DFT results

At the RPBE//rev-vdW-DF2 level, the reaction Mo(OH)Cl4* + H* → MoCl4* + H2O* on Si-terminated hexagonal MoSi2(10-11) (remark: this method puts whole depositions too far uphill; the surface itself rearranges) shows a ΔE$_r$ (each adsorbed species calculated separately) of 0.76 eV.
According to optB88-vdW//rev-vdW-DF2, the elementary step CH$_3$CH$_2$C(O)CHCHCHCHCH* + O* → CH$_3$CH$_2$C(O)CHCHCCHCH* + OH* on Mo(110) (remark: not checked against measurements) has a ΔE$_r$ (each adsorbed species calculated separately) of 0.63 eV.
At the rev-vdW-DF2//r²SCAN+rVV10 level, the reaction SiH3(NiPr2) → SiH2(NiPr2)* + H* (SiH3(NiPr2) = (diisopropylamino)silane) on Ru(0001) (clean surface) (1.01 nm² cell) (remark: not checked against measurements; other bonds change too) shows a ΔE, separated reactants → adsorbed products of -3.67 eV.
According to rev-vdW-DF2//r²SCAN+rVV10, the reaction Si2H5* + H* → SiH2* + SiH4(g) (elimination from an adsorbed fragment; the group's SiH3 leaves with the other site's H, and its Si atom bonds to that site) at the two atoms of one dimer (Si-Si2H5 and Si-H) on otherwise H-covered Si(001)-2×1 (2.36 nm² cell) (remark: not checked against measurements) has a reaction energy with products at infinite separation of 1.31 eV, a pre-desorption reaction energy (to adsorbed products) of 1.07 eV and a desorption energy of the volatile product of 0.24 eV.
At the r²SCAN+rVV10 level, the reaction [CH3O]* + Ru(tmm)(CO)3 → [CH3O]Ru(tmm)(CO)2* + CO (Ru(tmm)(CO)3 = tricarbonyl(trimethylenemethane)ruthenium) at a full inhibitor layer of trimethoxy(propyl)silane (bound by Si(nPr)(OMe)3 → SiC5H13O2* + CH3O*; 1.7 per nm²), less one molecule per cell, on bare TiN(100) (1.78 nm² cell) (remark: not checked against measurements) shows a ΔE, separated reactants → adsorbed products of 0.04 eV and an energy of the separated products relative to the separated reactants of 0.41 eV.
According to optB88-vdW//rev-vdW-DF2, the reaction CCCHCHCC* → CHCHCC* + C2* on Si/Ti-terminated C54-TiSi2(131) (axes a < b < c) (remark: not checked against measurements) has a ΔE$_r$ (each adsorbed species calculated separately) of 0.10 eV.
At the r²SCAN+rVV10//rev-vdW-DF2 level, the formation of Mo(NH)I$_2$* and HI* from Mo(HI)(NH)I$_2$* on the Mo/N-terminated (001) facet of β-phase Mo$_2$N (remark: this method puts whole depositions too far uphill; a bond is so stretched that an adsorbate may be little more than its pieces; the program warned about an electronic state) shows a ΔE$_r$ (each adsorbed species calculated separately) of -0.21 eV.
According to HSE06-D3(BJ)//r²SCAN+rVV10, the reaction [C4H11N]* + MoCl5 → [C4H11N]·MoCl5 at a full inhibitor layer of butylamine (bound by BuNH2 → C4H11N*; 1.7 per nm²) on NH$_2$/NH-terminated amorphous Si$_3$N$_4$ (4.3 NH$_2$/nm², 4.3 NH/nm²) (1.16 nm² cell) (remark: not checked against measurements; its edge-sharing tetrahedra may be unusually reactive; one patch of a glass that a learned potential made; the slab has a lower form) has an energy of the separated products relative to the separated reactants of -0.50 eV.
At the rev-vdW-DF2 on r²SCAN+rVV10 geometries level, the reaction Si-C + H2O → Si-OH + H-C of one molecule with one Si-C bond in amorphous SiBCN with 8 at.% H (Si$_{28}$B$_{24}$N$_{54}$C$_8$H$_{10}$ model) (mean over 3 typical bonds) (remark: the same calculation in r2SCAN+rVV10 missed its lab check on reaction energies; the glass is a bond-switching model; this glass's gap and easiest reactions may be those of defects; many such bonds gave no path; at some sites the attacked bond doesn't fully break) shows an overall reaction energy from the free gas molecule and guest-free glass to the product (negative if downhill) of 1.70 eV.
According to rev-vdW-DF2//r²SCAN+rVV10, the reaction [C2H3O2]* + MoCl5 → Cl* + [C2H3O2]MoCl4* at a full inhibitor layer of acetic acid (bound by AcOH + OH* → C2H3O2* + H2O; 5.4 per nm²) on amorphous Al2O3 with 7.2 OH per nm² (1.11 nm² cell) (remark: not checked against measurements; one patch of a glass that a learned potential made; other bonds change too; the reference layer relaxed to a lower form; the slab has a lower form) has a ΔE, separated reactants → adsorbed products of 0.03 eV.
According to optB88-vdW//rev-vdW-DF2, the reaction Ni(CH2CHCH2)(Cp)* → Ni(cyclo[CCHCHCHCH])(CH2CHCH2)* + H* on Ni-terminated δ-Ni2Si(100) (axes b < a < c) (remark: this method puts whole depositions too far uphill) has a ΔE$_r$ (each adsorbed species calculated separately) of 0.22 eV.
At the optB88-vdW//rev-vdW-DF2 level, the reaction SiHCH2CHCH2* → SiCH2CHCH2* + H* on Ni/Si-terminated NiSi(111) (remark: not checked against measurements; the surface itself rearranges; a pose that displaces a surface atom is lower) shows a ΔE$_r$ (each adsorbed species calculated separately) of -0.16 eV.
According to RPBE//r²SCAN+rVV10, the reaction GaMe3 → GaMe2* + Me* (dissociative adsorption) on clean (111) surface of Rh (0.99 nm² cell) (remark: not checked against measurements; its electronic state is in doubt; other bonds change too; r2SCAN+rVV10's magnetism here may be an artefact) has a reaction energy ΔE, separated reactants → product of -0.76 eV.
At the rev-vdW-DF2 level, the reaction CpH* → (Cp)* + H* on Si-terminated NiSi2(111) (remark: not checked against measurements) shows a ΔE$_r$ (each adsorbed species calculated separately) of 0.36 eV.
According to rev-vdW-DF2//r²SCAN+rVV10, the reaction Cl* + H* → HCl(g) (recombinative desorption) at the two atoms of one dimer (Si-Cl and Si-H) on hydrogen-covered Si(001)-(2×1) surface, apart from the reaction site, with one antimony atom directly underneath that site (2.36 nm² cell) (remark: not checked against measurements) has a reaction energy with products at infinite separation of 1.94 eV, a pre-desorption reaction energy (to adsorbed products) of 1.82 eV and a desorption energy of the volatile product of 0.12 eV.
According to rev-vdW-DF2, the H-transfer step from adsorbed CCHCHCHC to the Ir(211) surface, CCHCHCHC* → CCHCHCC* + H* (remark: not checked against measurements) has a ΔE$_r$ (each adsorbed species calculated separately) of -0.01 eV.